| crystal | space group | method | mean atomic volume [Å³ per atom] |
|---|---|---|---|
| GePbC3 | R-3m | r²SCAN+rVV10 | 13.3 |